First-principles data

Formula; Symmetry; System; Method; Result; lab value
Li5MgVNiAs4; I222; -; r²SCAN+rVV10; "site magnetic moment (max.) 0.54 Bohr magnetons; μ_0M_s 0.00 T"; -
orthorhombic Ta3PbTlTeO10F2; P2_12_12_1; -; r²SCAN; E_f -2.49 eV/atom; -
monoclinic AuSbS2; C2/c; temperature: 300; Boltzmann equation in PET-MAD, on a structure that the potential relaxed and DFT didn't; "proportion of lattice thermal conductivity due to interband phonon tunnelling at room temperature (Boltzmann transport, machine-learned interatomic potential) 24.00 %; relative contribution of four-phonon processes to the scattering of heat-carrying modes at room temperature, from the Boltzmann transport equation with a machine-learned potential 12.0 %; Λ_50 at room temperature (phonon BTE, MLIP) 5.8 nm; lattice thermal conductivity along the a axis at room temperature from the Boltzmann transport equation with a machine learning interatomic potential 0.46 W m-1 K-1; lattice thermal conductivity κ_b at room temperature from BTE calculations with an ML potential 0.33 W m-1 K-1; lattice thermal conductivity along [001] at room temperature obtained by solving the BTE with MLIP force constants 0.62 W m-1 K-1"; -
orthorhombic Hg2As3P; P2_12_12_1; temperature: 600, bands: hse06, carriers: holes, doping: 19; perturbation theory (r²SCAN); electronic dielectric constant supplied to AMSET 14.8; -
tetragonal Ga3Fe2N5; I-4m2; -; GGA-PBEsol; "shear modulus 84 GPa; Young's modulus 224 GPa"; -
La3Sb2S; P-3m1; -; r²SCAN+rVV10; cell volume per atom 31.6 Å^3/atom; -
chalcopyrite SnMgAs2; -; temperature: 300; r²SCAN+rVV10; "maximum directional lattice thermal conductivity at room temperature from the Boltzmann transport equation with r2SCAN 13.47 W m-1 K-1; Tr(κ_L)/3 of the isotopically pure material at room temperature (BTE, r2SCAN functional) 13.34 W m-1 K-1; Γ_4ph/Γ_total of heat-carrying phonons at room temperature (r2SCAN, BTE) 10.6 %; phonon mean-free-path at a normalised accumulated thermal conductivity of 0.5 at room temperature (Peierls–Boltzmann equation, r²SCAN) 283.8 nm; r2SCAN phonon thermal conductivity in the a direction at room temperature from Boltzmann transport theory 12.89 W m-1 K-1; lattice contribution to the thermal conductivity along b at room temperature (Boltzmann transport, r2SCAN meta-GGA) 12.89 W m-1 K-1"; -
bixbyite-type bismuth oxide; -; -; HSE; calculated direct band gap 2.72 eV; Bi2O3 (β, tetragonal, P-421c): band gap = 2.58 eV
triclinic Zn8BeAs6; P-1; -; r²SCAN; cell volume per atom 19.6 Å^3/atom; -
rhombohedral ZnCuTmS3; R3m; temperature: 300; GGA-PBEsol; "largest principal value of the PBEsol BTE lattice thermal conductivity tensor at room temperature 9.54 W m-1 K-1; orientation-averaged κ_ph at room temperature with all elements monoisotopic, from PBEsol Boltzmann transport 8.71 W m-1 K-1; PBEsol-BTE ratio of four-phonon to total scattering for heat-transporting modes at room temperature 12.3 %; mean free path at which the normalised cumulative κ_ph reaches 0.5 at room temperature in PBEsol BTE calculations 100.3 nm; a-axis lattice thermal conductivity at room temperature (BTE, PBEsol) 9.54 W m-1 K-1; BTE-calculated LTC parallel to the b axis at room temperature using the PBEsol functional 9.54 W m-1 K-1"; -
rhombohedral In8Zn3Ag6Eu2; R-3m; -; r²SCAN; "site magnetic moment (max.) 6.90 Bohr magnetons; μ_0M_s 0.00 T; absolute spin polarisation at the Fermi level 0.00 %; magnetic energy difference ΔE = E_other − E_FM (lowest-energy other order) -5 meV per magnetic atom"; -
monoclinic TiPtO4; P2_1/m; -; r²SCAN; cell volume per atom 11.5 Å^3/atom; -
AlTiNbO6; P42nm; -; r²SCAN; "density 4.72 g cm⁻³; energy above the convex hull of competing phases 36 meV/atom; crystal binding energy relative to isolated atoms 6.66 eV/atom"; -
monoclinic Nb4Ti4Ba4KRb3O24; Cm; -; r²SCAN, of the electrons alone, at long wavelengths; "optical birefringence 0.085; optical index n 2.233"; -
orthorhombic W3O8; Cmmm; -; r²SCAN; "lowest plasma energy ħω_p over all polarisations 1.06 eV; E_p,mid/E_p,max of the three principal plasma energies 0.68; flat-surface solar absorptance 48 %; daylight transmittance at a film thickness of 200 nm 3 %; −ε_1/ε_2 at 555 nm 0.78; optical reflectance for 555 nm light 61 %"; -
monoclinic TiThMgBaO6; Pc; -; r²SCAN; magnetic moment per atom 0.00 μB/atom; -